DFT results

Cs<sub>4</sub>Bi<sub>2</sub>O<sub>5</sub> (Cm) / r2SCAN+rVV10 shifted to the HSE06 gap / refractive index in the long-wavelength limit 1.87 / ε<sub>∞</sub> 3.51 / n(589 nm) 1.93 / birefringence in the long-wavelength limit 0.068 / birefringence at 589 nm 0.078 / reciprocal dispersive power 20
Li2FeSnO4 (C2/c) / r2SCAN+U / hole effective mass along [010] 27 m₀
(NH4)2SnF6 (P-3m1) / HSE06 hybrid DFT / computed smallest direct gap 7.85 eV / computed band gap including spin-orbit coupling 7.85 eV / computed smallest same-k valence-to-conduction gap with SOC 7.85 eV
C15 LaNi<sub>2</sub> (Fd-3m) / r2SCAN meta-GGA / optical reflectivity R at 450 nm 60 % / optical reflectivity R at 550 nm 55 % / optical reflectivity R at 633 nm 54 % / optical reflectivity R at 650 nm 53 %
SrCaTi<sub>2</sub>Ge<sub>2</sub>O<sub>10</sub> (P2<sub>1</sub>) / r2SCAN meta-GGA / Ti 3d orbital occupancy per atom 1.9 / mean energy of the filled titanium 3d states measured from the valence band edge -2.92 eV / Ge 4s orbital occupancy per atom 0.5 / mean energy of the filled germanium 4s states measured from the valence band edge -6.85 eV / Ge 4p orbital occupancy per atom 1.0 / mean energy of the filled germanium 4p states measured from the valence band edge -3.99 eV
LiZn<sub>2</sub>InTe<sub>4</sub> (I-42m) / HSE06 hybrid DFT / computed smallest direct gap 2.26 eV / computed band gap including spin-orbit coupling 1.95 eV / computed smallest same-k valence-to-conduction gap with SOC 1.95 eV
CuNiCoO<sub>4</sub> (Imma) / r2SCAN+U / E<sub>f</sub> -1.03 eV atom⁻¹
C<sub>6</sub>H<sub>5</sub>N<sub>3</sub>O<sub>4</sub> (P-1) / r2SCAN+rVV10 / H–N nearest-neighbor distance 1.02 Å / C–H nearest-neighbor distance 1.08 Å / O–N nearest-neighbor distance 1.22 Å / distance between nearest carbon atoms 1.38 Å
ScRu<sub>2</sub>Sn (P4/mmm) / r2SCAN meta-GGA (remark: metallic, and in good metals electrons carry most of the heat) / bulk/shear modulus ratio 2.05 / speed of sound (longitudinal) 5.68 km/s / transverse sound velocity 3.09 km/s / Debye velocity 3.45 km/s / Debye temperature 406 K / minimum lattice thermal conductivity 1.0 W/mK
MgPdTe (C2) / r2SCAN meta-GGA / mean Mg Bader volume 6.5 Å3 / mean Pd Bader volume 22.2 Å3 / mean Te Bader volume 35.1 Å3
Zr<sub>12</sub>AlSn<sub>3</sub> (P4/mmm) / r2SCAN meta-GGA / position of the reflectivity dip 580 nm / reflectance R(λ<sub>dip</sub>) 51 %
Ba<sub>6</sub>P<sub>3</sub>Br<sub>2</sub>Cl (P-3m1) / r2SCAN+rVV10 / average Ba Bader charge 1.37 e / average P Bader charge -1.89 e / average Br Bader charge -0.85 e / average Cl Bader charge -0.87 e